Simulation summary

Q: What does rev-vdW-DF2 give for the reaction SiBr2N(CH3)2* → SiBrN(CH3)2* + Br* on Si-terminated C54-TiSi2(111) (remark: this method missed its lab check)?
A: The activation barrier relative to the adsorbed reactant is 0.46 eV.

Task: estimate the r2SCAN with HSE06 band edges result for Na_i in ordered Hf0.5Zr0.5O2 [P-1, no. 2] (an ordered alloy, in the growth that favours it most, with chemical potentials relative to the elements of -0.13 eV for Na) (remark: a lower state may be missing; not checked against measurements).
Answer: charge-state +1 formation energy (EF at the VB maximum) -1.70 eV and energy of defect formation with the Fermi level at the gap centre 0.99 eV

Q: What does r2SCAN-D4/SMD//B3LYP-D4 with no outer waters give for the aqueous conversion of [BiCl4(H2O)2]⁻ (octahedral, singlet) to [BiCl4(H2O)]⁻ (square pyramidal, singlet) (balanced by liquid water) (remark: not checked against measurements)?
A: The ΔG°(25 °C) is -3.1 kJ/mol.

Task: estimate the r2SCAN-D4//ωB97X-D3(BJ) result for gaseous CoOCl (name: chlorooxocobalt) (remark: not checked against measurements; the double hybrid and the other functionals disagree).
Answer: vertical ionization energy 10.90 eV

Task: estimate the r²SCAN result for an In atom (bonded to 6 O; 3.80 Å from the defect) at an O vacancy (charge +2; the missing O was bonded to 1 In, 2 Ga and 1 Zn; nearest metals Ga at 2.1 Å, In at 2.2 Å, Ga at 2.3 Å, Zn at 2.4 Å and Ga at 3.6 Å) in InGaZnO4 quenched into the amorphous state at 270 K ps⁻¹ (remark: such values missed their lab check, which had only other elements; a learned potential made the glass).
Answer: nuclear quadrupole interaction constant C_Q(¹¹⁵In) -258 MHz and EFG asymmetry parameter η 0.32

Task: estimate the RPBE result for the Zn–vacancy pair moving on the Ir sublattice in Ir (path: the lowest for long-range travel) (remark: the same calculation in PBEsol missed its lab check).
Answer: migration volume ΔVm = ∂Em/∂P 2.4 Å^3, biaxial strain sensitivity of the activation energy for migration, (111) plane, tension positive, signed minimum over orientations -127 meV/%, dE_m/dε for in-plane biaxial strain, (111) plane (ε > 0 in tension, max. over orientations) -46 meV/%, minimum strain derivative of the migration barrier over orientations, uniaxial stress along [100] (tensile strain positive) -139 meV/% and highest change in migration barrier per unit tensile strain over all orientations, uniaxial stress along [100] 37 meV/%

Task: estimate the transition-state theory on HSE06-D3(BJ)//r2SCAN+rVV10 result for the reaction Hf(NO3)4 → Hf(NO3)3* + NO3* on amorphous Al2O3 with 7.2 OH per nm² (1.11 nm² cell, gas at 10 Pa) (remark: r2SCAN+rVV10 missed its lab check on sticking probabilities; a lower path may exist; includes a surface proton's move; one patch of a glass that a learned potential made; other bonds change too; the slab has a lower form; with estimated vibrations).
Answer: common logarithm of the forward reaction rate coefficient (per second, from the adsorbed state) at 250 °C -4.0

Q: What does GGA-PBEsol give for the band of the O-H stretch of OH bonded to Si (one mode per cell) at the reacting site after the step O-H* + O-SiMe2(NMe2)* → (O)2SiMe2* + HNMe2 (earlier: SiMe2(NMe2)2 binds at O-H and loses NMe2 as HNMe2) on a-SiO2 surface at a coverage of 4.1 OH/nm² (1.5 nm² cell) (remark: not checked against measurements; one small patch, and a learned potential made the glass; the product may have lower forms; rough, from few k-points)?
A: The in-plane IR intensity per cell (x + y) is 160 km/mol.

Task: estimate the transition-state theory on optB88-vdW//r2SCAN+rVV10 result for tetrakis(dimethylamido)hafnium adsorbed on a full inhibitor layer of pyrrole (bound by pyrrole + OH* → C4H4N* + H2O; 3.3 per nm²) on amorphous HfO2 with 6.7×10¹⁴ OH/cm² (1.19 nm² cell) (remark: not checked against measurements; one patch of a glass that a learned potential made; with estimated vibrations).
Answer: Arrhenius activation energy Ea,des for desorption of the intact molecule, T = 250 °C 1.14 eV, log10 k_des (k_des in s⁻¹) for desorption of the intact molecule at 150 °C 5.5, log10 k_des (k_des in s⁻¹) for desorption of the intact molecule at 250 °C 8.1 and log10 k_des (k_des in s⁻¹) for desorption of the intact molecule at 350 °C 9.9

Q: What does r2SCAN+rVV10 give for one triplet O2 molecule in hydrogen-free silicon oxycarbide glass with 9 atomic percent carbon (simulated as Si42C10O64) (at one cell's bottleneck, in a ring of 9 Si and 9 O atoms, centred 2.45 Å from the nearest atom of the undisturbed glass, closest contact O to O 2.53 Å, at the transition state) (remark: the glass is a bond-switching model; the search can miss sites where the gas takes an electron or reacts)?
A: The highest harmonic frequency from the guest-only partial Hessian is 1630 cm⁻¹, the 2nd highest harmonic frequency of the guest (host atoms fixed) is 230 cm⁻¹, the 3rd highest harmonic eigenfrequency of the guest with the glass immobilised is 180 cm⁻¹, the harmonic vibrational frequency of the guest's 4th highest mode with the glass atoms frozen is 150 cm⁻¹ and the harmonic vibrational frequency of the guest's 5th highest mode with the glass atoms frozen is 140 cm⁻¹.

Q: What does r²SCAN give for Ti at the Σ17 (530)/[001] STGB of body-centered cubic Mo (one solute atom per 0.87 nm²) (remark: not checked against measurements)?
A: The E_seg^FS (substitutional site in bulk Mo → most stable site on either fracture surface, negative = bound) is -0.27 eV.

Q: What does HSE06 on r2SCAN+rVV10 geometries give for wurtzite Al0.67Sc0.33N with La on 16.7% of the cation sites ((0001) film at -3% biaxial strain, one quasi-random Al24Sc16La8N48 cell, lowest unconstrained path found for polarization reversal in 48 formula units)?
A: The calculated band gap Eg (at the transition state) is 3.4 eV.

Q: What does PBEsol on rescaled r2SCAN geometries give for a free-standing 1.1 nm thick (100) film of CoSi [P213] (20 atomic layers, both faces Co/Si-terminated and cut 1.32 Å above the next Co/Si layer, 300 K, current along the more conductive in-plane <100> axis) (remark: not checked against measurements; functionals differ widely on its moments)?
A: The width-normalized ballistic conductance is 4.24 G₀/nm, the ballistic conductance per unit area is 0.300 ×10¹⁵ S/m², the ballistic conductance per unit area relative to bulk is 3.96, the CRTA conductivity divided by the bulk value at identical τ is 3.32 and the ratio of majority-spin to total ballistic conductance is 48 %.

Q: What does PBEsol on r2SCAN geometries give for substitutional Al on the Ta site in amorphous Ta50Si20N30 (mean over sites) (remark: not checked against measurements; a learned potential made the glass; some hops end in hardly any well; sites were chosen for an easy hop of the host's atom)?
A: The hopping barrier to a neighbouring vacant Ta site is 0.53 eV and the ΔQ relative to Ta self-diffusion (ΔEm − Eb, vacancy mechanism, Eb > 0 for attraction) is -1.56 eV.

Task: estimate the a collision-limit estimate on PBE0-D3(BJ) result for the gas-phase reaction HfCl3(StBu) → HfCl3 + StBu (remark: not checked against measurements).
Answer: log10(k∞,max/s⁻¹) at 200 °C -22.2, log10(k∞,max/s⁻¹) at 300 °C -15.0 and log10(k∞,max/s⁻¹) at 400 °C -9.9

Q: What does r²SCAN give for Ni_i in W2C [P-31m, no. 162]?
A: The Bader charge on Ni is -0.34 e, the atomic magnetic moment of nickel is 0.0 μ_B, the relaxation volume is 9.1 Å^3, the closest Ni-C contact is 2.10 angstrom and the closest Ni-W contact is 2.41 angstrom.

Task: estimate the B2GP-PLYP-D3(BJ)//ωB97X-D3(BJ) result for the gas-phase dissociative ionization e⁻ + MgMe(OH) → MgMe⁺ + OH + 2 e⁻ (remark: not checked against measurements).
Answer: thermochemical threshold Eth(0 K) 11.31 eV

Q: What does HISS give for a Si dangling bond (backed by three Si, a centre of the Pb family) with added F near the interface of SiO2 on Si0.75Ge0.25(110) with the in-plane lattice parameter of the Si0.75Ge0.25 fixed to that of Si (0.8 Å into the Si0.75Ge0.25 from interface 2) (remark: one site in one model; the site was built around H, so may be tight; a lower structure may be missing; not checked against measurements)?
A: The Eb(F) at constant q = 0 (vs. free F atom, Eb > 0 means bound) is 5.46 eV, the Eb vs. free F atom (EF = EV of Si0.75Ge0.25, positive when bound) is 5.45 eV, the energy released on binding a free F atom with the Fermi level in the middle of the Si0.75Ge0.25 band gap is 5.46 eV and the F binding energy Eb (free-atom reference, positive if bound, EF at the Si0.75Ge0.25 CBM) is 5.46 eV.

Task: estimate the CCSD(T)//PBE0-D3(BJ) result for the gas-phase reaction [Cu(OtBu)]2 → 2 Cu(OtBu) (remark: not checked against measurements).
Answer: ΔH_diss at 298 K 257.0 kJ/mol

Q: What does r2SCAN+SOC + Boltzmann transport with a constant mean free path give for Zr5Sn3Si [P6_3/mcm, no. 193] (r2SCAN structure) (remark: the same calculation in r2SCAN missed its lab check; so anisotropic that a polycrystal's value can lie far from the mean)?
A: The ordinary RH (B ∥ a, B → 0, 295 K) is -1.41 ×10⁻¹⁰ m³/C, the weak-field ordinary Hall constant at 295 K for a c-axis field (positive if hole-like) is -2.12 ×10⁻¹⁰ m³/C and the ordinary ⟨RH⟩ (295 K, B → 0, orientation average) is -1.65 ×10⁻¹⁰ m³/C.

Task: estimate the scalar-relativistic Hartree-Fock result for a neutral Mn atom interacting with a neutral Br atom in vacuum (lowest electronic state found, head-on collision, by centre-of-mass energy) (remark: not checked against measurements).
Answer: classical turning point at 1 eV 1.858 angstrom, classical turning point at 3 eV 1.774 angstrom, classical turning point at 10 eV 1.588 angstrom, classical turning point at 30 eV 1.330 angstrom, classical turning point at 100 eV 1.042 angstrom and classical turning point at 300 eV 0.801 angstrom

Q: What does transition-state theory on r2SCAN+rVV10 give for the reaction SiH2Cl2(g) → SiHCl2* + H* (dissociative adsorption) at two neighbouring rebonded atoms at a step's foot (bare Si and bare Si) on Si(001)-(2×1) with SB steps having rebonded edges and H passivation away from the reaction site (4.73 nm² cell) (remark: this method missed its lab check on barriers; a barrierless path may exist)?
A: The log10(rate/s⁻¹) per free site from the gas at 1 Torr, 400 °C is 3.8, the log10(rate/s⁻¹) per free site from the gas at 1 Torr, 600 °C is 3.4, the log10(rate/s⁻¹) per free site from the gas at 1 Torr, 800 °C is 3.3 and the log10(rate/s⁻¹) per free site from the gas at 1 Torr, 1000 °C is 3.2.

Q: What does ωB97X-D3(BJ) give for gaseous IrH(NH2)Cl(CO)2?
A: The dipole moment μ is 3.78 D.

Task: estimate the harmonic transition-state theory on r2SCAN+rVV10//rev-vdW-DF2 result for the dissociation of adsorbed CH3CNHCH into adsorbed CH3CNHC and H on Ru(10-15) (remark: the same calculation in rev-vdW-DF2 missed its lab check on barriers).
Answer: log10 of the forward rate coefficient in s⁻¹ at 200 °C 9.7, log10 of the forward rate coefficient in s⁻¹ at 300 °C 10.3, log10 of the forward rate coefficient in s⁻¹ at 400 °C 10.7 and log10 of the reverse rate constant in s⁻¹ at 300 °C, per site at unit coverages 2.2